Computed values

According to TASK, near-interface Zn_Hf in an a-HfO2/a-InGaZnO4 stack (d = 2.6 Å from interface 2 into a-HfO2, local coordination 6 × O) (remark: one site in one model; a metastable level in HSE06; the glass itself may hold the carrier; includes a wider rearrangement of the stack; involves a charge at which the stack's own anions bond to each other; not converged with the cell's size; the same calculation in HSE06 missed its lab check) has an ε(+1/0) − E_VBM, a-InGaZnO4 of 0.97 eV.
At the RPBE//rev-vdW-DF2 level, RhCl3 adsorbed on Si-terminated MnP-type RhSi(011) (axes b < a < c) precovered with 12.6 Si per nm² (1.58 nm² cell) (remark: the same calculation in rev-vdW-DF2 missed its lab check on clean surfaces; the surface itself rearranges; the layer rearranges into a higher form than its reference, and a lower one may exist; it may split as it lands; the search may have missed a lower arrangement of the layer) shows an adsorption energy, with more negative values meaning stronger binding of -4.47 eV.
According to PW6B95-D3(BJ)//ωB97X-D3(BJ), the gas-phase abstraction Rh(Me-amd)(CO)2 + Br → Rh(CH3NC(CH3)NCH2)(CO)2 + HBr (Me-amd: N,N'-dimethylacetamidinate) (remark: the same calculation in ωB97M-V missed its lab check on transition metals' reaction enthalpies) has a ΔH_rxn at 298 K of -12.3 kJ mol⁻¹.
According to ωB97M-V//ωB97X-D3(BJ), the gas-phase protolysis TaH2(NH2)Cp2 + NH3 → TaH(NH2)2Cp2 + H2 has an Eckart tunnelling factor κ at 100 °C for the highest TS of 1.7, an Eckart tunnelling factor κ at 200 °C for the highest TS of 1.4, an Eckart tunnelling factor κ at 300 °C for the highest TS of 1.2 and an Eckart tunnelling factor κ at 400 °C for the highest TS of 1.2.
At the rev-vdW-DF2 level, an ordered monolayer of the sulfonic acid C10H5F17O3S (R-SO3H → RSO3* + H*, R = 1H,1H,2H,2H-perfluorodecyl, H* on a surface anion) on clean α-Al2O3(1-102) surface (molecular coverage 3.08 nm⁻², 3 per periodic cell) (remark: this kind of calculation missed its lab check; such changes were mostly too negative) shows a work function shift relative to the uncoated surface, from the vacuum potential step in the absence of band bending of 0.60 eV.
According to rev-vdW-DF2 on r2SCAN+rVV10 geometries, a single Ti atom on unsupported pristine trigonal-prismatic (1H) monolayer WSe2 at 2% equibiaxial tensile strain (remark: the same calculation in r2SCAN+rVV10 missed its lab check) has a saddle-point energy for permeation relative to the free atom of -1.62 eV.
At the r2SCAN+rVV10 level, the reaction Si-O + H2S → Si-SH + H-O of one molecule with one Si-O bond in porous organosilica glass (SiCOH) with Me/Si = 2/3 (simulation cell: Si27C18O45H54) (in the pre-reaction complex at one 1.63 Å bond selected for its low-energy transition state, attacked Si coordinated to 3 O and 1 C, leaving O to 2 Si at 144° to that bond) (remark: the glass is a bond-switching model) shows a net Bader charge of the silicon atom under attack of 3.16 e, a leaving O Bader charge of -1.65 e, a q_Bader(S of the molecule) of 0.06 e and an AIM charge on the hydrogen atom being transferred of -0.03 e.
At the r2SCAN ΔSCF level, the Pt_Si–Sn_Si complex in Si (charge +2, atom: Sn with 3 Si at 2.55 to 2.56 Å and 1 Pt at 2.59 Å, part of the defect) (remark: such values missed their lab check, which had only other elements; one k-point can split like atoms by about 0.3 eV; less sure, as charge may have moved towards the hole) shows a Sn 3d binding energy minus that of tin substituting for silicon in charge state 0 of 0.75 eV and a final-state contribution to the Sn 3d core-level shift relative to Sn on the Si site in charge state 0 of -0.16 eV.
At the HSE06 on r2SCAN geometries level, an In atom (bonded to 5 O; 3.46 Å from the defect) at interstitial H (charge +1; as a hydroxyl; nearest metals In at 2.6 Å, Ga at 2.7 Å, In at 2.7 Å, In at 2.8 Å and In at 2.8 Å) in amorphous InGaZnO_x (In/Ga/Zn molar ratio 3/1/1) (remark: such values missed their lab check, which had only other elements; a learned potential made the glass) shows a ¹¹⁵In C_Q of -188 MHz.
At the rev-vdW-DF2//r2SCAN+rVV10 level, the reaction Zr* + 4 F* + NH3(g) → Zr vacancy + ZrF3(NH2)(g) + HF(g) at a top Zr atom (originally bonded to 6 F; already out on the surface, 6.4 Å from its lattice site) on ZrO2(-111) (monoclinic, fluorinated surface, 18.0 F/nm²) (on a reconstructed surface, cell area 1.33 nm²) (remark: r2SCAN+rVV10 missed its lab check on which materials etch; the surface has many rebuilt forms, and lower ones may exist; the surface is metastable, as it has a lower form) shows an overall reaction energy, normalised to the number of atoms removed of 3.23 eV.
At the PBEsol level, a random distribution of Ru on the Al sublattice of Al3Sc (Pm-3m) (Al-site fraction 16%, overall site fraction 12.0/100) shows a ρ of 4.07 g/cm3 and a ΔV/V0 vs. the defect-free crystal with equal site count (uncertainty ≥ 0.5 percentage points) of -2.8 %.
At the HSE06 ΔSCF on r2SCAN geometries level, an In atom (neighbours O at 2.11, 2.11, 2.14, 2.15 and 2.28 Å; nearest metal Zn at 3.05 Å; 2.43 Å from the defect) at an O vacancy (charge +2; the missing O was bonded to 2 In and 2 Zn; nearest metals In at 2.4 Å, In at 2.4 Å, Zn at 2.5 Å, Zn at 2.5 Å and Zn at 2.8 Å) in indium zinc oxide (amorphous, 1 In per 2 Zn) (remark: not checked against measurements; a learned potential made the glass; includes a lasting rearrangement of the glass; without the cell's charged background, about 0.2 eV higher per unit of positive charge) shows an In 3d chemical shift in binding energy, referenced to the average of all In sites in the defect-free film of 0.39 eV.
According to HSE06, Sn on Ga's site next to a vacancy of Ga in zinc-blende GaAs (F-43m) (charge 0, spin 1, about Cs symmetry, nucleus: Ga with 4 As at 2.44 to 2.47 Å, 2.44 Å from the atom with the most spin) (remark: probably depends on the cell's size; the isotropic part lacks core polarization) has a smallest-magnitude principal value of the ⁶⁹Ga hyperfine tensor of -20.6 MHz, a ⁶⁹Ga A-tensor eigenvalue of intermediate magnitude of -23.9 MHz and a largest-magnitude principal value of the ⁶⁹Ga hyperfine tensor of -25.4 MHz.
At the optB86b-vdW level, MgCl2 on HfS2 (antiparallel heterobilayer, AbC AcB stacking) (registry given bottom first, anions in caps, strained to a shared lattice constant a) (remark: not checked against measurements) shows a van der Waals gap (distance between facing atomic planes) of 3.066 Å, a potential step (top vacuum minus bottom vacuum) of 90.1 mV, a rigid-layer shear (C) mode frequency of 18.5 cm^-1 and an out-of-plane rigid-layer mode frequency of 38.8 cm^-1.
According to r2SCAN+rVV10, a slab model of the monoclinic Hf0.5Zr0.5O2 (001) surface (P21/c, free-standing, 6 cation layers) (Hf and Zr in alternate planes, 2×1 cell, bare, doped with 2 Ga for Hf and 1 O vacancy per 53 Å² cell, dopants in the second cation layer at the face with the lower vacuum level before doping) (remark: this method missed its lab check; includes a lasting rearrangement of the host; the doped film is only metastable with the dopants in the middle) has a Ga segregation energy relative to the film center, negative when favorable of -0.202 eV per Ga.
At the r²SCAN level, the recoil ejection of C from the surface of 4H-SiC(0001), with one OH on each top Si atom (C bonded to 4 Si atoms of the slab and 2.67 Å lower than the highest atom, initial velocity along the outward normal, 0.98 nm² supercell, T = 0 K) (remark: on a coarse k-mesh that may miss the band edges) shows a computed VBM–CBM gap of the slab before the recoil kick of 3.10 eV.
At the PBEsol level, a single Pt atom adsorbed at the B step edge (triangular microfacet) of Ir(111) shows an adsorption energy difference between the foot of the step and the terrace (step minus terrace, negative if the step is favored) of -1.033 eV.
According to LAK with a full core hole on r2SCAN geometries, an O atom (neighbours Ga at 1.91 Å (which has 4 O), Ga at 1.98 Å (5 O), In at 2.28 Å (6 O), In at 2.32 Å (6 O)) in indium gallium oxide (amorphous, 2 In per 1 Ga) (defect-free quenched configuration #7, spectral broadening 1 eV, measured ZnO peak used as the energy calibration standard) (remark: such values missed their lab check; a learned potential made the glass) has a X-ray absorption onset E_onset at the O K edge (0.25 Mb criterion) of 532.69 eV, a centroid energy of the O K-edge absorption spectrum between 528 and 548 eV of 538.23 eV, an O K-edge XAS peak position (1st of 2 peaks) of 534.6 eV and an O K-edge absorption peak energy (2nd of 2 peaks) of 538.9 eV.
According to r²SCAN, an O atom (bonded to 1 In and 2 Ga; 2.45 Å from the defect) at interstitial H (charge -1; as H on metal; nearest metals In at 1.8 Å, In at 2.0 Å, Ga at 2.7 Å, Ga at 2.9 Å and Ga at 3.0 Å) in indium gallium oxide (amorphous, 1 In per 2 Ga) (remark: not checked against measurements; a learned potential made the glass; usually not the lowest form at this charge; without the cell's charged background, about 0.2 eV higher per unit of positive charge; with the core hole its sign may differ) has an initial-state oxygen 1s core-electron binding energy minus its mean value in the film without defects of -0.02 eV and an initial-state chemical shift of the O 1s XPS binding energy from the same atom's defect-free value of -0.44 eV.
At the HSE06-D3(BJ)//r2SCAN+rVV10 with a ωB97M-V cluster correction level, the etch step (*N)2Si(OH)2 + H2O(g) → (*N)Si(OH)3 + *NH (H2O breaking the Si-N back bond; once the site has reacted with 1 H2O) on β-Si3N4(10-10) with 4.5 NH2 and 4.5 NH per nm² (1.32 nm² cell) (remark: not checked against measurements) shows an adsorption energy ΔE_ads of the unreacted species (more negative = more strongly bound) of -0.61 eV and a relative energy of the product (separated reactants = 0) of -0.20 eV.
At the HSE06 on r2SCAN geometries level, an extra Tl atom in fluorosilicate glass (SiOF) with 7% F (Fermi level at mid-gap) (remark: not checked against measurements; the glass is a bond-switching model) shows a stable charge state q of 1 e.
According to RPBE on r2SCAN geometries, Be_Ta in TaSi2 (P6222) (Δμi ≤ 0 and vacancy E_f ≥ 0 as the only bounds on the rich limits, no limits from other compounds) (remark: not checked against measurements) has a heat of solution of bulk beryllium at the Ta-rich limit of 3.28 eV and a heat of solution of bulk beryllium at the Si-rich limit of 1.94 eV.
At the PBEsol + harmonic transition-state theory on rescaled r2SCAN geometries and vibrations level, B migration by the interstitial mechanism in Ta (P42/mnm) (in the fastest direction, within the (001) plane, under 1 bar each of B2H6 and H2, as if the solution stayed dilute and no compound formed) (remark: the same calculation in r2SCAN missed its lab check on diffusivities; beyond the dilute limit, so only a formal value) shows a log₁₀[Φ/(atoms m⁻¹ s⁻¹)] at 100 °C of 19.6, a log₁₀[Φ/(atoms m⁻¹ s⁻¹)] at 400 °C of 23.2 and a log₁₀[Φ/(atoms m⁻¹ s⁻¹)] at 800 °C of 25.0.
According to r2SCAN-D4//ωB97X-D3(BJ), the gas-phase reaction Rh(OH)2F4 + H2O → Rh(OH)3F3 + HF (remark: the same calculation in ωB97M-V missed its lab check on activation energies) has a ΔH‡(298 K) from separated reactants on the quartet surface of 82.8 kJ mol⁻¹.